{"formula": "monoclinic Pt3Si", "xc": "HSE06 hybrid DFT", "ΔE_f [eV/atom]": -0.66, "experiment": "Pt3Si (phase not stated): formation enthalpy -211 kJ/mol (298 K)"}
{"formula": "InAl2Sb3", "sg": "Pmn2_1", "xc": "DFT (PBEsol)", "incompressibility [GPa]": 50}